CuAgBi [#1]
functional: r²SCAN+rVV10
V/N: 21.3 Å3/atom

CrAgAl$_2$ [#25]
functional: DFT (r2SCAN)
ΔH$_f$: -0.11 eV/atom